Simulation summary

| Crystal | Method | Remark | log₁₀ of the upper-bound high-pressure-limit rate coefficient in s⁻¹ at 200 °C | log₁₀ of the upper-bound high-pressure-limit rate coefficient in s⁻¹ at 300 °C | log₁₀ of the upper-bound high-pressure-limit rate coefficient in s⁻¹ at 400 °C |
|---|---|---|---|---|---|
| gas-phase reaction GaMe(NMe2)2 → GaMe(NMe2) + NMe2 | a collision-limit estimate on ωB97M(2)//PBE0-D3(BJ) | not checked against measurements | -15.7 | -9.6 | -5.3 |
| gas-phase reaction AlCl2(OAc) → AlCl2 + OAc | a collision-limit estimate on ωB97M-V//PBE0-D3(BJ) | not checked against measurements | -44.9 | -33.6 | -25.7 |